DFT results

Within DFT-LDA, Nb4CN3 (P3m1) (P3m1 order with 25% unlike pairs) is found to have an energy of formation of -1.16 eV/atom. T-phase BiFeO3 was studied in rSCAN (remark: doubtful: it includes the strain energy of another functional's geometry), where its energy of formation equals -1.52 eV/atom.